Calculated properties

Q: What does GGA-PBEsol give for the (010) monoclinic Ga₄InAlAs₆ surface (Cm) (6.1 Å thick film)?
A: The calculated direct band gap is 0.500 eV.

Q: What does HSE06@PBE give for the (112̄0) rhombohedral ZnCdSeTe surface (R3m) (8.6 Å thick film)?
A: The calculated direct band gap is 2.244 eV.

Experimentally, GaP (F-43m) has a smallest direct gap of 2.8 eV (zincblende, 0 K).
Q: What does HSE06@PBE give for cubic gallium(III) phosphide?
A: The calculated direct band gap is 2.437 eV.

Q: What does HSE06@PBE give for the (010) monoclinic Ge₂SeTe surface (Cm) (10.1 Å thick film)?
A: The calculated direct band gap is 1.386 eV.